DFT results

HSE06 on r2SCAN geometries predicts that an O atom (bonded to 1 In, 2 Ga and 1 Zn; 3.96 Å from the defect) at interstitial H (charge -1; as a hydroxyl; nearest metals Ga at 2.4 Å, Zn at 2.5 Å, Zn at 2.5 Å, Zn at 2.9 Å and Ga at 3.1 Å) in reduced-density amorphous InGaZnO4 (ρ = 5.53 g cm⁻³) (remark: such values missed their lab check; a learned potential made the glass; it may ionize in a larger cell; metals trap two of the electrons, and in HSE06 such forms are almost never as stable as charge +1; includes a lasting rearrangement of the glass) has a C_Q(¹⁷O) of 2.69 MHz. r2SCAN+rVV10 predicts that a 2-atom W cluster on TiN(111), with a full layer of F in the places of the next N (unreacted with the surface) (remark: this method missed its lab check; rests on an intact structure that is metastable against reacting with the surface; an idealized termination; the flat form isn't level) has an energy of the heaped or upright form less the flat-lying form of 0.02 eV. a mean-field microkinetic model on rev-vdW-DF2 (worse than guessing on published processes) gives AB-type thermal Ru ALD on Ru(0001) (A = Ru(dmpd)(EtCp), B = HCOOH) (doses: 10 Pa for 2 s then 100 Pa for 10 s, with 5 s purges, dmpd: 2,4-dimethylpentadienyl) (remark: this model missed its lab check; the model has no sink for the precursor's carbon, so any that stays limits growth; no growth of Ru, with solid C favoured; that may be false, as this functional puts deposition too far uphill) a net Ru GPC at 100 °C of 0.00 atoms/nm², a net Ru GPC at 200 °C of 0.00 atoms/nm² and a net Ru GPC at 300 °C of 0.00 atoms/nm². r2SCAN gives Gd-substituted m-phase HfO2 (P21/c) with a Gd cation fraction of 6.25% and a compensating O-vacancy fraction of 1.56% (-1% biaxial strain relative to the polar phase's (111) plane, lowest-energy orientation for this phase, one Hf30Gd2O63 SQS cell) (remark: not checked against measurements; the monoclinic phase is strongly distorted) a one third of the trace of the static dielectric tensor at fixed strain of 22.6, a clamped static ε_⊥, with the long axis at approx. 55° and the twofold axis at approx. 55° to the film normal and the normal within its acute angle of 21.9, a mean optical dielectric constant of 4.50, a smallest eigenvalue of the static ε_r tensor at zero strain change of 16.0, a second-largest principal static permittivity at constant strain of 21.7 and a maximum principal static dielectric constant, strain-clamped of 30.0. r2SCAN predicts that a Ga atom (bonded to 4 O; 3.49 Å from the defect) at an O vacancy holding two H (charge 0; as two H on metals; the missing O was bonded to 4 In; nearest metals In at 1.9 Å, In at 2.4 Å, In at 2.6 Å, In at 3.5 Å and In at 3.6 Å) in amorphous In-Ga-Zn-O (In:Ga:Zn = 2:1:1) (remark: not checked against measurements; a learned potential made the glass; includes a lasting rearrangement of the glass; with the core hole its sign may differ) has an initial-state Ga 1s core-level shift (CLS) from the mean Ga binding energy in the defect-free film of 0.03 eV and a ΔE_B(Ga 1s, initial state) with respect to the same site in the defect-free cell of 0.07 eV. rev-vdW-DF2 gives Re on Mo's site beside a vacancy of Se in free-standing monolayer 2H-MoSe2 (remark: not checked against measurements) an association energy (isolated defects minus complex) for neutral pair from neutral constituents of 0.69 eV. HSE06 ΔSCF on r2SCAN geometries gives Sn on As's site in zinc-blende GaAs [F-43m] (charge -1, atom: Ga with 3 As at 2.46 Å and 1 Sn at 2.53 Å, 2.5 Å from the defect) (remark: such values missed their lab check, which had only other elements; one k-point can split like atoms by about 0.3 eV) a ΔBE(Ga 2p) vs. defect-free bulk of -0.70 eV. r2SCAN predicts that an O atom (bonded to 2 In, 1 Ga and 1 Zn; 3.33 Å from the defect) at an O vacancy (charge 0; the missing O was bonded to 2 In and 2 Zn; nearest metals Zn at 1.7 Å, In at 1.8 Å, In at 2.5 Å, Zn at 2.6 Å and Zn at 3.5 Å) in amorphous In-Ga-Zn-O (In:Ga:Zn = 1:1:2) (remark: not checked against measurements; a learned potential made the glass; with the core hole its sign may differ) has an initial-state O 1s core-level shift (CLS) from the mean O binding energy in the defect-free film of 0.31 eV and a ΔE_B(O 1s, initial state) with respect to the same site in the defect-free cell of -0.22 eV. HISS gives an O vacancy near the SiO2/polar-GaN interfaces (a-SiO2/GaN(0001) Ga-face, interface 1, 1.2 Å into the a-SiO2, site bonded to 1 Ga and 1 Si) (remark: one site in one model; shallow levels aren't counted) a thermodynamically stable charge state for E_F at the GaN valence band maximum of 2 e and a stable charge state for the Fermi level at the GaN conduction band minimum of 0.00 e. transition-state theory on ωB97M-V//PBE0-D3(BJ) gives the gas-phase reaction Rh(MeCp)(chd) + H2 → RhH(chd) + MeCpH (chd: 1,3-cyclohexadiene) (remark: not checked against measurements; the saddle lies below the separated products; oxidative addition wasn't searched) a log10 of the pseudo-first-order rate constant in s⁻¹ at 100 Pa of co-reactant and 200 °C of -15.6, a log10 of the pseudo-first-order rate constant in s⁻¹ at 100 Pa of co-reactant and 300 °C of -12.1 and a log10 of the pseudo-first-order rate constant in s⁻¹ at 100 Pa of co-reactant and 400 °C of -9.7. PBEsol predicts that the 4-formula-unit perovskite SrTiO3 cell containing 1 Bi and 1 Na in place of Sr atoms (lowest-energy configuration found, zero stress, space group Pm, pseudocubic axes with a ≤ b ≤ c) (remark: the same calculation in r2SCAN+rVV10 missed its lab check; the cell is polar, so this may be a frozen ferroelectric's response; omits the quantum motion that keeps real SrTiO3 non-polar) has a soft-mode wavenumber along a of 96 cm-1, a polar soft-mode frequency ω_SM along b of 116 cm-1, a soft-mode frequency along the c axis of 72 cm-1, a relative contribution of the soft mode to the lattice dielectric constant along a of 0.18, a b-axis soft-mode contribution normalized to the b-axis ionic dielectric constant of 0.28 and a fractional soft-mode contribution to ε_ion along c of 0.12. transition-state theory on ωB97M-V//r2SCAN+rVV10 gives the reaction O-H* + AlMe3 → O-AlMe2* + CH4 (AlMe3 = trimethylaluminium) on a-SiO2 with a surface OH coverage of 4.1 per nm² (1.45 nm² surface unit cell, gas-phase pressure of 10 Pa) (remark: r2SCAN+rVV10 missed its lab check on sticking probabilities; one patch of a glass that a learned potential made; the slab has a lower form) an Arrhenius activation energy of the reaction from the adsorbed state at 250 °C of 0.28 eV, a decadic logarithm of the rate coefficient in s⁻¹ for reaction out of the adsorbed state at 250 °C of 10.2, a lg(k_rev/s⁻¹), T = 250 °C of -6.6 and a log10 γ (γ = reaction probability per collision) at 250 °C of 0.0. B2GP-PLYP-D3(BJ)//ωB97X-D3(BJ) gives the gas-phase ion-pair formation e⁻ + SeMe(iPr) → Se(iPr)⁻ + CH3⁺ + e⁻ (remark: not checked against measurements) a thermochemical threshold E_th(0 K) of 10.53 eV. PBEsol predicts that polar orthorhombic (Pca21) Hf0.5Zr0.5O2 with Ca on 3.12% of the cation sites and compensating vacancies on 1.56% of the O sites ((111) film with ε_xx = ε_yy = +1% in the film plane, one Zr16Hf15CaO63 SQS supercell, homogeneous reversal via space group Pbcm, O atoms traversing the cation planes) (remark: not checked against measurements) has an energy barrier to polarisation reversal, ΔE_b of 154.3 meV per formula unit, an energy difference between the reversed and initial states at fixed dopant positions of 0.0 meV per formula unit and a spontaneous polarisation along c, taken as half the switched charge of 67.0 μC/cm2. HISS gives a single F-for-O substitution in an amorphous oxide with cation composition In:Ga:Zn = 5:1:6 (first coordination shell of the O site before defect formation: Zn 1.97 Å, In 2.05 Å, In 2.12 Å, Zn 2.33 Å) (remark: a learned potential made the glass; not checked against measurements; one site in one model) an O-vacancy filling reaction energy vs. ½F2 (q_empty = 0, q_filled = +1, E_F at CBM, favorable below zero) of -4.28 eV and an O-vacancy filling reaction energy vs. ½F2 (q_empty = +2, q_filled = +1, E_F at CBM, favorable below zero) of -4.68 eV. HSE06 on r2SCAN geometries gives 3C-SiC (F-43m) with As on 1.56% of the Si sites (7.6×10²⁰ cm⁻³) (periodic array of neutral dopants, at the undoped r2SCAN lattice, no spin-orbit coupling) (remark: not checked against measurements) an electron Fermi energy referenced to the conduction band edge of 0.431 eV. transition-state theory on ωB97M-V//r2SCAN+rVV10 gives the reaction O-H* + HfCp(NMe2)3 → O-Hf(C5H5)(NMe2)2* + HNMe2 (HfCp(NMe2)3 = (cyclopentadienyl)tris(dimethylamido)hafnium) at a full inhibitor layer of benzenethiol (bound by PhSH + OH* → C6H5S* + H2O; 4.2 per nm²) on a-HfO2 with a surface OH coverage of 6.7 per nm² (1.19 nm² surface unit cell, gas-phase pressure of 10 Pa) (remark: not checked against measurements; a higher saddle may lie on the way; a surface atom is drawn up, over an unknown barrier; an unconfirmed saddle; one patch of a glass that a learned potential made; the separated products may be too high; with estimated vibrations) a log10(r_net / s⁻¹) per site at 150 °C, competing reactions neglected of -32.3, a log10(r_net / s⁻¹) per site at 250 °C, competing reactions neglected of -27.5 and a log10(r_net / s⁻¹) per site at 350 °C, competing reactions neglected of -24.2. TASK on r2SCAN geometries gives Zr-doped β-Ga2O3 (C2/m, 2.5% of Ga sites substituted, 9.5×10²⁰ cm⁻³) (neutral dopant in a periodic supercell, site coordinated by 6 O, undoped r2SCAN lattice parameters, without SOC) (remark: the same calculation in HSE06 missed its lab check) a Fermi level position above the VBM of 5.059 eV, a doping-induced increase in optical bandgap of 1.011 eV, an optical effective mass of electrons m*_opt of 0.454 m_0 and an unscreened free-carrier plasma energy of 1.70 eV. HISS predicts that B_{Si}–V_{Si} in 4H-SiC [P6_3mc, #186] (at two h-type Si lattice sites, spin moment 3 μB in the -2 charge state and 2 μB in the -3 charge state, the -3 state being metastable rather than the lowest-energy form) (remark: the spin is unsure; the pair isn't bound at some charges) has a configuration-coordinate difference ΔQ between the q = -2 and q = -3 equilibrium geometries of 0.79 amu^½ Å and a largest atomic displacement between the -2 and -3 charge states of 0.07 angstrom. r2SCAN molecular dynamics gives the recoil ejection of MoO6S from the surface of monolayer of MoS2, then modified (added O: 5.7 per nm²) (MoO6S launched as a whole with 2.389 eV along the outward normal, its Mo having 1 bond to surface O and lying 2.66 Å below the outermost atom, 1.40 nm² surface cell, T = 0 K, single trajectory) (remark: may be off, as the trajectory didn't conserve energy well) a potential energy change at 38.04 fs of 0.72 eV, a potential energy change at 92.04 fs of 1.41 eV and a potential energy change at 170.04 fs of 1.64 eV. harmonic transition-state theory on rev-vdW-DF2 gives the reaction COOH* → CO* + OH* on Ni-terminated δ-Ni2Si(100) (axes b < a < c) (remark: this method missed its lab check on barriers) a log10(k_1/s⁻¹), forward step, T = 200 °C of 11.7, a log10(k_1/s⁻¹), forward step, T = 300 °C of 12.1, a log10(k_1/s⁻¹), forward step, T = 400 °C of 12.4 and a lg(k_rev/s⁻¹) at 300 °C, site-normalised, unit coverages of 2.3. optB86b-vdW predicts that a 5-layer stack of WSe2 in AbA CaC AbA BcB CaC stacking (atomic planes listed from the bottom, A/B/C for anions and a/b/c for cations) (remark: not checked against measurements) has an in-plane lattice constant held at the single-layer value of 3.297 angstrom, an interlayer binding energy E_b per interface of 24.83 meV/Å², a dipole potential step (upper vacuum relative to lower vacuum) of -101.8 mV and a P_2D (out of plane, positive upward) of -0.901 pC/m. LAK on r2SCAN geometries predicts that Zr-doped InGaZnO4 (R3m, 11.1% of Zn sites substituted, 1.4×10²¹ cm⁻³) (periodically doped crystal, Ga and Zn segregated by layer, neutral dopants, cell held at the pristine r2SCAN size and shape, no spin-orbit interaction) (remark: not checked against measurements) has a no. of mobile electrons per dopant atom of 2. PBEsol gives ZrNbP [Pnma, #62] (r2SCAN-optimized geometry with lattice parameters b < a < c) a Sharvin conductance per unit area through the (111) plane of 0.395 ×10¹⁵ S/m².